First-principles data

(110) orthorhombic TiTaGe2Si2 surface [#22], t_film = 8.5 Å
functional: LDA
density of states within about 0.2 eV of the Fermi level: 0.638 states/eV per atom

HfNbC2 [R-3m]
functional: PBE
density of states within about 0.2 eV of the Fermi level: 0.309 states/eV per atom
mean Fermi velocity: 6.512 10⁵ m/s

W2MoSi6 [Immm], (001) surface, 14.5 Å film
functional: PBE
density of states within about 0.2 eV of the Fermi level: 0.434 states/eV per atom

NiSi, (001) film, about 8 Å thick, with Pt for the outermost Ni
functional: PW91
density of states within about 0.2 eV of the Fermi level: 0.367 states/eV per atom